When Mo(CO)6 adsorbed on a full inhibitor layer of benzaldehyde (bound by benzaldehyde → benzaldehyde*; 2.2 per nm²), less one molecule per cell, on pristine (100) surface of TiN (surface cell area 1.78 nm²) is calculated with transition-state theory on r2SCAN+rVV10 (remark: not checked against measurements; its electronic state is in doubt; with estimated vibrations), the molecular desorption activation energy from the local Arrhenius slope at 250 °C is 1.26 eV, the log10 of the frequency factor for molecular desorption in s⁻¹ at 250 °C is 18.9, the log10 k_des (k_des in s⁻¹) for desorption of the intact molecule at 150 °C is 3.9, the log10 k_des (k_des in s⁻¹) for desorption of the intact molecule at 250 °C is 6.8 and the log10 k_des (k_des in s⁻¹) for desorption of the intact molecule at 350 °C is 8.7.
When HfCl4 adsorbed on a full inhibitor layer of phenylphosphonic acid (bound by PhPO3H2 + OH* → PC6H6O3* + H2O; 3.4 per nm²) on amorphous SiO2 with 4.1 OH per nm² (1.45 nm² cell) is calculated with transition-state theory on r2SCAN+rVV10 (remark: not checked against measurements; one patch of a glass that a learned potential made; the slab has a lower form; with estimated vibrations), the molecular desorption activation energy from the local Arrhenius slope at 250 °C is 1.54 eV, the log10 of the frequency factor for molecular desorption in s⁻¹ at 250 °C is 18.0, the log10 k_des (k_des in s⁻¹) for desorption of the intact molecule at 150 °C is -0.3, the log10 k_des (k_des in s⁻¹) for desorption of the intact molecule at 250 °C is 3.2 and the log10 k_des (k_des in s⁻¹) for desorption of the intact molecule at 350 °C is 5.5.